Calculated properties

crystal & space group & system & functional & adsorption energy of whole H2 in r2SCAN [eV] \\
\hline
Rh7CuGe8 & Pm & (011) surface & r2SCAN & -0.12 \\
orthorhombic Sc5Ge2S3 (010) surface & Cmmm, #65 & - & r2SCAN & -0.16 \\
orthorhombic Ca3InAs3 (100) surface & Pnma, #62 & - & r2SCAN & -0.12 \\
monoclinic Zr5Pd5Cu2Au8 (010) surface & P2/c, #13 & - & r2SCAN & -0.35 \\
InWO3 & Pm-3m & (110) surface & r2SCAN & -0.11 \\
triclinic VMo3O8 (01-1) surface & P1, #1 & - & r2SCAN & -0.43 \\
orthorhombic Ag2Nb3S6 (001) surface & Cmc21, #36 & - & r2SCAN & -0.26 \\
monoclinic La3Nb8O24 (40-1) surface & C2/m, #12 & - & r2SCAN & -0.14 \\
orthorhombic Ni2SnSb (011) surface & Pmma, #51 & - & r2SCAN & -0.14 \\
tetragonal YNi6Si6 (001) surface & P-4b2, #117 & - & r2SCAN & -0.19 \\
tetragonal BiScSe (001) surface & P4/nmm, #129 & - & r2SCAN & -0.15 \\
orthorhombic strontium zirconate (100) surface & Pnma, #62 & - & r2SCAN & -0.12 \\
orthorhombic LiRh5In6 (001) surface & Pmmn, #59 & - & r2SCAN & -0.06 \\
Rh4Zr3Te4 & P-43m & (110) surface & r2SCAN & -0.65 \\
BaAcSiO3N & Pnma & (101) surface & r2SCAN & -0.11 \\
hexagonal ordered CoSb0.5As0.5 (10-11) surface & P-6m2, #187 & - & r2SCAN & -0.63 \\
rhombohedral W3Te3Se (10-11) surface & R-3, #148 & - & r2SCAN & -0.51 \\
tetragonal Mg8TiHg7 (114) surface & P4/mmm, #123 & - & r2SCAN & -0.40 \\
tetragonal tristrontium silicate (Sr3SiO5) & P4/ncc, #130 & (101) surface plane & r2SCAN & -0.15 \\
PbLa2S4 & I-42d & (100) surface & r2SCAN & -0.11 \\
cubic barium zirconate (100) surface & - & - & r2SCAN & -0.11 \\
rhombohedral ordered CoSb2.25As0.75 (10-11) surface & R-3, #148 & - & r2SCAN & -0.46 \\
Y2Mo4O15 & P21/c & (100) surface & r2SCAN & -0.08 \\
monoclinic Rh3In2Al (001) surface & P2/m, #10 & - & r2SCAN & -0.15 \\
monoclinic La4IrO7 (20-1) surface & C2/m, #12 & - & r2SCAN & -0.09 \\
trigonal NaZr3Se6 (0001) surface & P-31m, #162 & - & r2SCAN & -0.08 \\
cubic CuV2O4 (100) surface & Fd-3m, #227 & - & r2SCAN & -0.16 \\
NbMnFe2Sn8 & P422 & (110) surface & r2SCAN & -0.31 \\
ThCo2Si2 & I4/mmm & (001) surface & r2SCAN & -0.13 \\
Chevrel-phase NdMo6S8 (10-11) surface & - & - & r2SCAN & -0.31 \\
tetragonal ZrCo2Si2 (001) surface & I4/mmm, #139 & - & r2SCAN & -0.29 \\
Cu2RhSiSe4 & I-42m & (101) surface & r2SCAN & -0.37 \\